Computed values

With LAK on r2SCAN geometries, we obtain for an O atom (bonded to 2 In and 1 Ga; 3.37 Å from the defect) at interstitial H (charge -1; as a hydroxyl; nearest metals Ga at 2.7 Å, In at 2.8 Å, In at 2.8 Å, Zn at 2.9 Å and In at 2.9 Å) in InGaZnO4 with an amorphous structure (remark: such values missed their lab check; a learned potential made the glass; it may ionize in a larger cell; metals trap two of the electrons, and in HSE06 such forms are almost never as stable as charge +1) a quadrupole coupling C_Q of ¹⁷O of 4.24 MHz.